Simulation summary

transition-state theory on r2SCAN+rVV10 gives the reaction Zr(NMe2)4 → Zr(NMe2)3* + NMe2* (Zr(NMe2)4 = tetrakis(dimethylamido)zirconium) on pristine Ru(0001) (1.01 nm² supercell, gas pressure 10 Pa) (remark: this method missed its lab check on sticking probabilities; crowded by its periodic images; with estimated vibrations) a log10 of the frequency factor for reaction of the adsorbed molecule in s⁻¹ at 250 °C of 13.2 and a log10 of the surface reaction rate constant relative to the adsorbed state, k in s⁻¹, T = 250 °C of 6.4.
transition-state theory on r2SCAN+rVV10 predicts that the reaction Hf(MeCp)2Me(OMe) → Hf(MeCp)2(OMe)* + Me* (Hf(MeCp)2Me(OMe) = methoxo(methyl)bis(methylcyclopentadienyl)hafnium) at a full inhibitor layer of butanal (bound by butanal → C4H7O* + ½ H2; 4.0 per nm²) on pristine W(110) (1.48 nm² supercell, gas pressure 10 Pa) (remark: not checked against measurements; an unconfirmed saddle; with estimated vibrations) has a log10 of the frequency factor for reaction of the adsorbed molecule in s⁻¹ at 250 °C of 9.7 and a log10 of the surface reaction rate constant relative to the adsorbed state, k in s⁻¹, T = 250 °C of -14.7.
transition-state theory on r2SCAN+rVV10 predicts that the reaction AcOH → OAc* + H* (by O-H scission, opening one of the surface's Si-O bonds; AcOH = acetic acid) on OH-terminated amorphous SiO2 (4.1 OH nm⁻²) (1.45 nm² supercell, gas pressure 10 Pa) (remark: this method missed its lab check on sticking probabilities; a lower path may exist; one patch of a glass that a learned potential made; the slab has a lower form; with estimated vibrations) has a log10 of the frequency factor for reaction of the adsorbed molecule in s⁻¹ at 250 °C of 12.2 and a log10 of the surface reaction rate constant relative to the adsorbed state, k in s⁻¹, T = 250 °C of -2.0.